We ran DFT-HSE06 on the point defect Na_In in bixbyite indium(III) oxide (charge -1, spin 1/2, on the In site with 6 O at a mean 2.18 Å, about C1 symmetry, nucleus: In with 6 O at 2.08 to 2.40 Å, 2.4 Å from the atom with the most spin) (remark: this charge is never the stable one) and found that its ¹¹⁵In nuclear quadrupole coupling constant is 130 MHz, its asymmetry parameter of the electric-field-gradient (EFG) tensor is 0.33, its spin density integrated over the atom's Voronoi cell is -0.007 electrons, its s contribution to the site's PAW-sphere spin magnetisation is -0.009 electrons, its p contribution to the site's PAW-sphere spin magnetisation is -0.007 electrons and its d-orbital spin population in the atom's PAW sphere is 0.006 electrons.